First-principles data

At the LDA level, the (100) surface of Cs2VCl4Br2 (I4/mmm) (11.0 Å film) shows a net moment of 0.11 μB per atom. According to LDA, a neutral indium monovacancy (VIn) (site 7 of 7) in In7PAs4Sb2 (R3m) (42-atom supercell, referenced to the pure elements) (remark: doubtful: it includes the strain energy of another functional's geometry) has a defect formation energy of 4.10 eV. According to r²SCAN+D3(BJ), neutral sulfur on the silver site (SAg) in NaAgGa2S4 (I-4) (supercell of 32 atoms) has a net spin moment of the cell of 1 μB and a largest spin moment on one atom of 0.397 μB. At the HSEsol level, a chlorine-for-selenium substitution (ClSe) (site 1 of 6) in TaMo3Se6Te2 (P3m1) (sublattice concentration 1/18) shows a largest spin moment on one atom of 0.453 μB. According to PBEsol, Nb substituting for V (next to 4 Mo, 4 Pd and 6 V) in V3Mo2Pd (P4/mmm) (1 in 12) has a substitution energy of 0.02 eV. At the LDA level, a LaGa3Al(100) slab (I4mm) (6.7 Å thick) (remark: doubtful: it includes the strain energy of another functional's geometry) shows a surface energy of 0.87 J/m². According to r²SCAN+D3(BJ)+SOC, a neutral carbon interstitial (C_i) in YRu2GeC (Cmcm) (30-atom supercell, referenced to the pure elements) (remark: doubtful: it includes the strain energy of another functional's geometry) has a defect formation energy of 1.54 eV. At the r2SCAN level, a copper-for-zinc substitution (CuZn) in AgZn2InTe4 (I-42m) (sublattice concentration 1/8) shows a substitution energy of 1.16 eV.